Computed values

Crystal, Case, Theory, Remark, Relative phase energy E − E(rutile) [meV per formula unit]
anatase TiO2 with 1 Y for Ti and 1 Sb for Ti in 16 formula units, "lowest arrangement found, stress-free", LDA, the same calculation in r2SCAN+rVV10 missed its lab check; the rutile cell can't hold a distortion that may lower it; these methods wrongly put other TiO2 phases below rutile, -8.2